DFT results

We ran transition-state theory on r2SCAN+rVV10 on the reaction Si-H* + Hf(NEtMe)4 → Si-Hf(NEtMe)3* + HNEtMe (ligand exchange on a hydrogen-ended surface) on dimerized Si(100)-(2×1), θ(H) = 1 ML, one H on every dimer atom (A = 1.18 nm² per surface cell) (remark: not checked against measurements; a lower path may exist; crowded by its periodic images; the products lie above the transition state) and found that its common logarithm of the rate constant in s⁻¹ for the adsorbed reactant to cross the barrier at 100 °C is 5.0, its common logarithm of the rate constant in s⁻¹ for the adsorbed reactant to cross the barrier at 200 °C is 6.7, its common logarithm of the rate constant in s⁻¹ for the adsorbed reactant to cross the barrier at 300 °C is 7.8 and its common logarithm of the rate constant in s⁻¹ for the adsorbed reactant to cross the barrier at 400 °C is 8.5.

We ran transition-state theory on HSE06-D3(BJ)//r2SCAN+rVV10 on the etch step (*Ge)2(*SiH)GeH + HF(g) + H2O(g) → (*Ge)2(*SiH)GeF + H2(g) + H2O(g) (HF replacing H, with H2O as the proton's relay) on H-terminated Si0.5Ge0.5(100)-(2×1) surface with one H per dimer atom (surface area of 1.22 nm² per cell) (remark: r2SCAN+rVV10 missed its lab check on barriers; one random arrangement of the alloy) and found that its lg(k/s⁻¹) at 25 °C, reactant already adsorbed is -13.0, its lg(k/s⁻¹) at 250 °C, reactant already adsorbed is -2.0 and its lg(k/s⁻¹) at 600 °C, reactant already adsorbed is 3.8.

When the etch step (*O)3Si(OH) + HF(g) + NH3(g) → (*O)2SiF(OH) + *OH + NH3(g) (HF breaking the Si-O back bond, with NH3 as the proton's relay) on amorphous SiO2 surface bearing 4.1 OH per square nanometre (four-coordinate silicon site, initial bond distances to oxygen 1.60, 1.63, 1.64 and 1.64 Å, 1.45 nm² cell) is calculated with transition-state theory on RPBE//r2SCAN+rVV10 (remark: r2SCAN+rVV10 missed its lab check on barriers; a higher saddle may lie on the way; one patch of a glass that a learned potential made; one site of one small amorphous model; the products lie above the transition state; the saddle covers only a later part of the step; the surface is metastable, as it has a lower form), the lg(k/s⁻¹) at 25 °C, reactant already adsorbed is -4.1, the lg(k/s⁻¹) at 250 °C, reactant already adsorbed is 3.1 and the lg(k/s⁻¹) at 600 °C, reactant already adsorbed is 7.0.